With DFT (r2SCAN), we obtain for the neutral point defect Vac_Ga in InGaAl4As6 in P3m1 (48 atoms/cell) (remark: doubtful: the moment doesn't fit the electron count, so bands are partly filled on this k-mesh) a net magnetic moment of the simulation cell (spin only) of 1.21 Bohr magnetons and a max. atomic spin moment ms of 0.353 Bohr magnetons. Calculations on the point defect Si_B (site 3 of 5) in AlB5N6 in P3m1 (20% Si-doped) with WC (remark: doubtful) yield a net magnetic moment of the simulation cell (spin only) of 0.091 Bohr magnetons and a max. atomic spin moment ms of 0.013 Bohr magnetons. With AM05, we obtain for the point defect F_O (site 2 of 6) in LaTiNbO6 in C2 (1 of 24 replaced) a net magnetic moment of the simulation cell (spin only) of 1 Bohr magnetons and a max. atomic spin moment ms of 0.469 Bohr magnetons. Calculations on Ni substituting for Mn in AgCu2MnSe4 in I-42m (1 in 4) with hybrid DFT (HSE06) yield a net magnetic moment of the simulation cell (spin only) of 7.056 Bohr magnetons and a max. atomic spin moment ms of 4.136 Bohr magnetons. With r2SCAN+rVV10, we obtain for the point defect Pb_Bi (site 3 of 3) in BiTeO4 in P1 (1 of 8 replaced) (remark: doubtful) a net magnetic moment of the simulation cell (spin only) of 1 Bohr magnetons. With DFT (r2SCAN), we obtain for the point defect Cd_Tl in LuTlS2 in R-3m (1 of 7 replaced) a net magnetic moment of the simulation cell (spin only) of 0.998 Bohr magnetons and a max. atomic spin moment ms of 0.294 Bohr magnetons. With DFT (PBEsol), we obtain for the neutral point defect P_i in ordered AlP0.125As0.875 in R3 (64 atoms/cell) a net magnetic moment of the simulation cell (spin only) of 0.957 Bohr magnetons and a max. atomic spin moment ms of 0.127 Bohr magnetons. Calculations on the neutral point defect K_i in CsKSiH6 in F-43m (72 atoms/cell) with DFT (PBEsol) (remark: doubtful: the moment doesn't fit the electron count, so bands are partly filled on this k-mesh) yield a net magnetic moment of the simulation cell (spin only) of 0.750 Bohr magnetons and a max. atomic spin moment ms of 0.008 Bohr magnetons. Calculations on the point defect Au_Ge (4-fold site) in monoclinic CaGe2O5 (1 of 8 replaced) with DFT (r2SCAN) yield a net magnetic moment of the simulation cell (spin only) of 1 Bohr magnetons and a max. atomic spin moment ms of 0.241 Bohr magnetons. With rVV10, we obtain for the point defect Zn_Pt in 1T-PtS2 in P-3m1 (1 of 9 replaced) (remark: doubtful: the moment doesn't fit the electron count, so bands are partly filled on this k-mesh) a net magnetic moment of the simulation cell (spin only) of 0.603 Bohr magnetons and a max. atomic spin moment ms of 0.078 Bohr magnetons. Calculations on the neutral point defect I_Cu in a sheet of CuI (36 atoms/cell) with r2SCAN+D3(BJ)-ATM (remark: doubtful: the moment doesn't fit the electron count, so bands are partly filled on this k-mesh) yield a net magnetic moment of the simulation cell (spin only) of 1 Bohr magnetons and a max. atomic spin moment ms of 0.543 Bohr magnetons. Calculations on Fe substituting for Ta in Ta4N5 in I4/m (1 in 16) with HISS yield a net magnetic moment of the simulation cell (spin only) of 3.736 Bohr magnetons and a max. atomic spin moment ms of 3.461 Bohr magnetons. Calculations on a neutral Ca vacancy in CaNb2O6 in C2/m (36-atom cell) with DFT (LDA) yield a net magnetic moment of the simulation cell (spin only) of 2 Bohr magnetons and a max. atomic spin moment ms of 0.216 Bohr magnetons. Calculations on the neutral point defect Vac_Ga (site 1 of 3) in ordered In0.25Ga0.75N in R3m (32 atoms/cell) with DFT (LDA) (remark: doubtful: the moment doesn't fit the electron count, so bands are partly filled on this k-mesh) yield a net magnetic moment of the simulation cell (spin only) of 2.744 Bohr magnetons and a max. atomic spin moment ms of 0.627 Bohr magnetons. With DFT (PBEsol), we obtain for Sn substituting for Te in BeTe in F-43m (1 in 27) a net magnetic moment of the simulation cell (spin only) of 2 Bohr magnetons and a max. atomic spin moment ms of 0.302 Bohr magnetons. Calculations on Co substituting for Mg in orthorhombic MgSiN2 in Pna21 (1 in 8) with LDA+U yield a net magnetic moment of the simulation cell (spin only) of 3 Bohr magnetons and a max. atomic spin moment ms of 2.535 Bohr magnetons.